Calculated properties

(010) monoclinic F2 H3 K5 surface (C2/m), film thickness 5.8 Å by PBEsol+D3 → γ<sub>surf</sub> 0.51 J m⁻²
(101) tetragonal Au1 Pd1 Pt4 surface (P4/mmm), film thickness 10.8 Å by vdW-DF2 (remark: doubtful: it includes the strain energy of another functional's geometry) → γ<sub>surf</sub> 0.92 J m⁻²
(100) tetragonal La1 Ni1 Rh1 Sb1 Sn1 surface (P4/nmm), film thickness 8.8 Å by r2SCAN meta-GGA → γ<sub>surf</sub> 1.07 J m⁻²
(10-10) hexagonal Cr1 P1 Pd1 surface (P-62m), film thickness 16.4 Å by DFT (PBEsol) → γ<sub>surf</sub> 1.54 J m⁻²
(100) tetragonal Ca1 Mn1 Sb2 surface (P4/nmm), film thickness 6.4 Å by r2SCAN meta-GGA (remark: not the ground state; doubtful: it includes the strain energy of another functional's geometry) → γ<sub>surf</sub> 0.90 J m⁻²
(110) anatase TiO<sub>2</sub> surface, film thickness 6.7 Å by MACE-MPA-0 (machine-learned potential) → γ<sub>surf</sub> 1.17 J m⁻² [measured: TiO2 (anatase, I41/amd): mean surface energy = 0.7 J/m²]
Co2Ag3Al3 (Cm), (010) surface, 5.7 Å film by PET-OMat-S (machine-learned potential) → γ<sub>surf</sub> 1.20 J m⁻²
SrPdAuAs2 (P4/nmm), (100) surface, 4.5 Å film by DFT (PBEsol) → γ<sub>surf</sub> 0.76 J m⁻²
(001) monoclinic Ag1 S2 Sb1 surface (P2/c), film thickness 10.8 Å by DFT (PBEsol) → γ<sub>surf</sub> 0.26 J m⁻²
KAuS3 (C2/c), (001) surface, 6.9 Å film by HISS (remark: doubtful: it includes the strain energy of another functional's geometry) → γ<sub>surf</sub> 0.06 J m⁻²
(10-11) rhombohedral Cu7 In6 surface (R-3m), film thickness 4.4 Å by r2SCAN meta-GGA → γ<sub>surf</sub> 0.82 J m⁻²
(111) cubic H6 Ru1 Sr2 surface (Fm-3m), film thickness 13.0 Å by rVV10 (remark: doubtful: it includes the strain energy of another functional's geometry) → γ<sub>surf</sub> 0.63 J m⁻²
(11-20) rhombohedral Hg2 Mg1 S4 Zn1 surface (R3m), film thickness 6.0 Å by SevenNet-l3i5 (machine-learned potential) → γ<sub>surf</sub> 0.31 J m⁻²
(0001) rhombohedral Mo1 V4 surface (R-3m), film thickness 4.3 Å by vdW-DF2 (remark: doubtful: it includes the strain energy of another functional's geometry) → γ<sub>surf</sub> 2.65 J m⁻²
(100) orthorhombic Cd1 Hg2 Se1 Te2 surface (Imm2), film thickness 9.0 Å by MACE-MPA-0 (machine-learned potential) → γ<sub>surf</sub> 0.12 J m⁻²
(10-10) hexagonal Gd1 Os2 surface (P6<sub>3</sub>/mmc), film thickness 13.7 Å by MACE-MPA-0 (machine-learned potential) → γ<sub>surf</sub> 1.82 J m⁻²